r²SCAN+rVV10 gives Fe (110) [Im-3m] on KNdTe2 (0001) [R-3m] (remark: this method failed a lab check: work of separation) a work of separation W_sep of 0.379 J m-2.

r²SCAN+rVV10 predicts that Co2Si (100) [Pnma] on AuSn4 (001) [Ccce] has a work of separation W_sep of 2.86 J m-2, a shortest film–substrate distance of 2.46 angstrom and a ΔΦ (Co2Si relative to AuSn4) of -0.269 eV.

r²SCAN+rVV10 predicts that Fm-3m Cu(110) on R-3m KYS2(10-14), fit 2 (remark: this method failed a lab check: work of separation) has a work of separation W_sep of 0.916 J m-2.

r²SCAN+rVV10 gives Fm-3m ScN(100) on P63/mmc InGaO3(10-12) a work of separation W_sep of 1.96 J m-2, a shortest film–substrate distance of 2.01 angstrom and an interface dipole potential step ΔV of -2.57 eV.

r²SCAN+rVV10 gives CaMg2Bi2 (0001) [P-3m1] on Ge (100) [Fd-3m], lattice match 2 a work of separation W_sep of 1.00 J m-2, a shortest film–substrate distance of 2.61 angstrom and an interface dipole potential step ΔV of -1.14 eV.

r²SCAN+rVV10 gives TiSi (210) [Pnma] on HfN (100) [Fm-3m] a work of separation W_sep of 1.99 J m-2, a shortest film–substrate distance of 2.17 angstrom and a ΔΦ (TiSi relative to HfN) of 2.29 eV.

r²SCAN+rVV10 predicts that Ba3P4 (010) [Fdd2] on Sr2NBr (0001) [R-3m], lattice match 2 has a work of separation W_sep of 0.444 J m-2, a shortest film–substrate distance of 3.07 angstrom and an interface dipole potential step ΔV of -0.963 eV.

r²SCAN+rVV10 gives I222 Ag2BaSnS4(010) on Pmn21 Ag3PSe4(010) a work of separation W_sep of 0.364 J m-2, a shortest film–substrate distance of 2.62 angstrom and an interface dipole potential step ΔV of 0.0717 eV.

r²SCAN+rVV10 gives Fm-3m Cu(111) on R-3m GeSb2Te4(0001) (remark: this method failed a lab check: work of separation) a work of separation W_sep of 1.10 J m-2.

r²SCAN+rVV10 gives ZrMo2 (100) [Fd-3m] on ThN (100) [Fm-3m] a work of separation W_sep of 3.13 J m-2, a shortest film–substrate distance of 2.16 angstrom and a ΔΦ (ZrMo2 relative to ThN) of 1.30 eV.

r²SCAN+rVV10 predicts that PtGe (011) [Pnma] on Ru (10-10) [P63/mmc] has a work of separation W_sep of 3.32 J m-2, a shortest film–substrate distance of 2.36 angstrom and a ΔΦ (PtGe relative to Ru) of 0.00454 eV.

r²SCAN+rVV10 gives Pd5B2 (201) [C2/c] on Cu (100) [Fm-3m], lattice match 3 a work of separation W_sep of 3.29 J m-2, a shortest film–substrate distance of 2.08 angstrom and a ΔΦ (Pd5B2 relative to Cu) of 0.245 eV.

r²SCAN+rVV10 predicts that Ag (111) [Fm-3m] on K2PtCl6 (111) [Fm-3m] (remark: this method failed a lab check: work of separation) has a work of separation W_sep of 0.649 J m-2.

r²SCAN+rVV10 gives Pnma Co2Si(001) on Fd-3m LaRh2(111) a work of separation W_sep of 3.12 J m-2, a shortest film–substrate distance of 2.32 angstrom and a ΔΦ (Co2Si relative to LaRh2) of 1.68 eV.

r²SCAN+rVV10 predicts that NiAl (110) [Pm-3m] on NbB2 (10-11) [P6/mmm] has a work of separation W_sep of 2.92 J m-2, a shortest film–substrate distance of 2.02 angstrom and a ΔΦ (NiAl relative to NbB2) of 0.499 eV.

r²SCAN+rVV10 predicts that HoN (100) [Fm-3m] on SnO2 (100) [P42/mnm] has a work of separation W_sep of 0.971 J m-2, a shortest film–substrate distance of 2.41 angstrom and an interface dipole potential step ΔV of -2.21 eV.